Calculated properties

Cu2InGaSe2S2 [Fmm2, #42]; PBEsol+D3(BJ) (remark: doubtful: it includes the strain energy of another functional's geometry); energy of mixing from Cu2InGaS4 and Cu2InGaSe4 in the I-42m structure: 5.839 meV/atom